TiZr2HfN2 in Amm2, orthorhombic, (010) surface, thickness t = 15.2 Å | GGA-PBEsol | mean nearest-neighbor separation: 2.158 angstrom | film thickness (nucleus to nucleus): 14.23 angstrom | shortest interatomic distance d_min: 2.089 angstrom
Al3Co2Rh in P4/mmm, tetragonal, (110) surface, thickness t = 4.1 Å | GGA-PBEsol | mean nearest-neighbor separation: 2.454 angstrom | film thickness (nucleus to nucleus): 2.428 angstrom | shortest interatomic distance d_min: 2.442 angstrom
SnGa2Mn2 in P-3m1, trigonal, (10-10) surface, thickness t = 11.3 Å | r²SCAN | mean nearest-neighbor separation: 2.537 angstrom | film thickness (nucleus to nucleus): 10.44 angstrom | shortest interatomic distance d_min: 2.501 angstrom
RhRuCaC2 in I-4m2, tetragonal, (100) surface, thickness t = 11.1 Å | r²SCAN | mean nearest-neighbor separation: 2.144 angstrom | film thickness (nucleus to nucleus): 10.74 angstrom | shortest interatomic distance d_min: 1.848 angstrom